DFT results

Task: estimate the r2SCAN result for CoPtZn2 [Fm-3m].
Answer: C11 189 GPa, C12 147 GPa and C44 100 GPa

Q: What does r2SCAN give for AlCa2Ge2 [C2/m]?
A: The C46 is -6.0 GPa.

Q: What does r2SCAN give for TiNb4Mn5 [P4/mmm]?
A: The C11 is 445 GPa, the C12 is 114 GPa, the C13 is 112 GPa, the C33 is 441 GPa, the C44 is 71.2 GPa and the C66 is 75.5 GPa.

Q: What does r2SCAN give for Ag2F6Hf [P2_1/c]?
A: The C46 is 0.4 GPa.

Q: What does r2SCAN give for BNiV [Cmcm]?
A: The C44 is 177 GPa, the C55 is 253 GPa and the C66 is 176 GPa.

Q: What does r2SCAN give for Ca2Rh2Si [C2/c]?
A: The C11 is 115 GPa, the C12 is 62.6 GPa, the C13 is 64.4 GPa, the C22 is 104 GPa, the C23 is 58.8 GPa and the C33 is 136 GPa.

Q: What does r2SCAN+U give for Na3Ni2O6Ru [C2/m]?
A: The C46 is 11.9 GPa.

Task: estimate the r2SCAN+rVV10 result for Se4TaTi [P2/m].
Answer: C46 -0.5 GPa

Q: What does r2SCAN give for Ba3Ge2O8Sn [P-3m1]?
A: The C11 is 107 GPa, the C12 is 54.8 GPa, the C13 is 52.3 GPa, the C33 is 149 GPa, the C44 is 27.2 GPa and the C14 is -12.7 GPa.

Task: estimate the r2SCAN result for Pd2SrTi [P4/mmm].
Answer: C11 125 GPa, C12 71.8 GPa, C13 57.1 GPa, C33 146 GPa, C44 27.8 GPa and C66 36.1 GPa

Task: estimate the r2SCAN+rVV10 result for CsLiCl2 [C2/c].
Answer: C11 36.0 GPa, C12 8.3 GPa, C13 13.0 GPa, C22 25.1 GPa, C23 10.0 GPa and C33 38.6 GPa

Task: estimate the r2SCAN result for MgPd12Ti3 [P4/mmm].
Answer: C11 241 GPa, C12 152 GPa, C13 143 GPa, C33 236 GPa, C44 103 GPa and C66 110 GPa

Q: What does r2SCAN give for AsPd8Sc2 [P4/mmm]?
A: The C11 is 228 GPa, the C12 is 124 GPa, the C13 is 129 GPa, the C33 is 225 GPa, the C44 is 73.9 GPa and the C66 is 80.9 GPa.

Q: What does r2SCAN give for BLuPt2 [P6_222]?
A: The C11 is 272 GPa, the C12 is 142 GPa, the C13 is 141 GPa, the C33 is 247 GPa and the C44 is 49.6 GPa.

Task: estimate the r2SCAN+U result for Co3FO5 [Pmn2_1].
Answer: C44 180 GPa, C55 104 GPa and C66 118 GPa

Task: estimate the r2SCAN result for GaO8RuSr4 [Cmmm].
Answer: C11 215 GPa, C12 87.4 GPa, C13 71.6 GPa, C22 249 GPa, C23 86.8 GPa and C33 214 GPa

Task: estimate the r2SCAN+rVV10 result for C26H29HgNO3 [P1].
Answer: C44 5.1 GPa, C55 6.2 GPa, C66 9.5 GPa, C14 1.3 GPa, C15 0.8 GPa and C16 2.0 GPa

Task: estimate the r2SCAN+U result for BaCo2O7Si2 [C2/c].
Answer: C11 83.7 GPa, C12 33.5 GPa, C13 51.4 GPa, C22 115 GPa, C23 56.0 GPa and C33 134 GPa

Q: What does r2SCAN give for BeCdSi2P4 [I-4]?
A: The C11 is 142 GPa, the C12 is 60.2 GPa, the C13 is 65.4 GPa, the C33 is 144 GPa, the C44 is 70.7 GPa and the C66 is 68.7 GPa.

Q: What does r2SCAN give for PtSiSm [I4_1md]?
A: The C11 is 178 GPa, the C12 is 82.3 GPa, the C13 is 107 GPa, the C33 is 220 GPa, the C44 is 40.1 GPa and the C66 is 48.6 GPa.

Q: What does r2SCAN give for LaO2ScSe [Cmcm] (remark: elastically unstable)?
A: The C44 is -7.4 GPa, the C55 is 70.4 GPa and the C66 is -22.6 GPa.

Task: estimate the r2SCAN+rVV10 result for C15H13F [Cc].
Answer: C11 17.9 GPa, C12 10.6 GPa, C13 7.8 GPa, C22 19.1 GPa, C23 9.4 GPa and C33 13.3 GPa

Q: What does r2SCAN give for Ga2Mg8Pd [C2/m]?
A: The C44 is 38.7 GPa, the C55 is 18.2 GPa, the C66 is 24.4 GPa, the C15 is -10.0 GPa, the C25 is 0.2 GPa and the C35 is 8.7 GPa.

Q: What does r2SCAN+U give for Ca2MoNbO6 [C2/m]?
A: The C46 is -19.3 GPa.